{"compound": "AlCsGe3O8", "space_group": "P-1", "method": "r2SCAN+rVV10", "shear modulus [GPa]": 52, "Young's modulus [GPa]": 134}
{"compound": "PaBeGa intermetallic", "space_group": "P6_3/mmc", "method": "r2SCAN", "shear modulus [GPa]": 84.4, "Young's modulus [GPa]": 204}
{"compound": "NaSbN2", "space_group": "R-3m", "method": "r2SCAN", "shear modulus [GPa]": 81.5, "Young's modulus [GPa]": 198}
{"compound": "YNiIn intermetallic", "space_group": "P-62m", "method": "r2SCAN", "shear modulus [GPa]": 33, "Young's modulus [GPa]": 88}
{"compound": "YNi8", "space_group": "I4/mmm", "method": "PBE", "shear modulus [GPa]": 60, "Young's modulus [GPa]": 158}
{"compound": "niobium chromium boride NbCrB4", "space_group": "P6/mmm", "system": "non-spin-polarized", "method": "r2SCAN", "shear modulus [GPa]": 201, "Young's modulus [GPa]": 494}
{"compound": "technetium antimonide TcSb", "space_group": "P6_3/mmc", "method": "r2SCAN", "shear modulus [GPa]": 65, "Young's modulus [GPa]": 172}
{"compound": "potassium molybdenum oxide K2Mo4O13", "space_group": "P-1", "method": "r2SCAN+rVV10", "shear modulus [GPa]": 17, "Young's modulus [GPa]": 45}